antiperovskite Ti<sub>3</sub>AlC, +2.4% equibiaxial strain in (001), other strain components zero
functional: HSE06
remark: without LO-TO splitting
highest Γ-point phonon frequency: 710 cm⁻¹

BaCaBiTaO<sub>6</sub> (Cm)
functional: r2SCAN
theoretical min. direct gap: 3.279 eV

HfTi<sub>2</sub>SiC<sub>4</sub> (P3m1), +1.6% (0001) biaxial strain
functional: TM
volume: 13.0 Å3/atom

Sc<sub>4</sub>As<sub>3</sub>Te (Cmmm)
functional: PET-MAD-S 1.6 (machine-learned potential)
VRH shear modulus G: 55.21 GPa
E<sub>Hill</sub>: 134.4 GPa
highest Γ-point phonon frequency of the simulation cell: 275.5 cm⁻¹
ν<sub>VRH</sub>: 0.217
aggregate compressional wave velocity V<sub>P</sub>: 5.481 km s⁻¹
v<sub>t</sub> (polycrystal): 3.293 km s⁻¹

Ni<sub>2</sub>CuIn (I-4m2)
functional: PET-OMat-S (machine-learned potential)
K<sub>0</sub>: 140 GPa

Sc<sub>2</sub>InGa<sub>2</sub>N<sub>5</sub> (C2/m)
functional: PBEsol
K<sub>0</sub>: 201 GPa

Si<sub>5</sub>C<sub>3</sub>Ge<sub>2</sub> (Imm2)
functional: OFR2
remark: doubtful: it relaxed to a cell whose proportions differ from the given one's by over 8%
theoretical band gap: 0.00 eV

TaNbAl (I4mm)
functional: PBEsol
remark: without LO-TO splitting
highest Γ-point phonon frequency: 311 cm⁻¹

K<sub>2</sub>AuCuS<sub>2</sub> (C2/m)
functional: r2SCAN+D4
remark: doubtful
directionally averaged hole effective mass (harmonic mean): 0.436 m0

Cu<sub>2</sub>AuZn<sub>3</sub> (P4/mmm)
functional: LDA
volume: 12.9 Å3/atom

NbW3VC5 (P3m1)
functional: r2SCAN
density of states within about 0.2 eV of the Fermi energy: 0.477 states/eV per atom

Sr<sub>2</sub>PI (P-3m1)
functional: PBEsol
C13: 11.30 GPa
C33: 64.20 GPa
C44: 9.28 GPa
ν<sub>VRH</sub>: 0.282
aggregate compressional wave velocity V<sub>P</sub>: 3.481 km s⁻¹
v<sub>t</sub> (polycrystal): 1.919 km s⁻¹

Rb<sub>2</sub>NaRhBr<sub>6</sub> (P-3m1)
functional: optB88-vdW
directionally averaged hole effective mass (harmonic mean): 3.034 m0

Lu2AsBi (R-3m), +2.4% biaxial strain in the (0001) plane
functional: r2SCAN+SOC
density of states within about 0.2 eV of the Fermi energy: 0.140 states/eV per atom
elastic strain energy: 11.55 meV per atom
average of the two in-plane principal stresses (tension taken as positive): 2.898 GPa

LaRh2Si2N (I4/mmm), +1.5% biaxial strain in the (100) plane
functional: HISS
remark: without LO-TO splitting
highest Γ-point phonon frequency: 949 cm⁻¹

CdCu<sub>4</sub> (I4/m)
functional: PET-OMAD-S (machine-learned potential)
formation energy: 0.05 eV atom⁻¹